DFT results

When LaLu3Al4O12 (Im-3m) is calculated with HSE06+BSE, the n at 589 nm including e–h interaction is 2.163.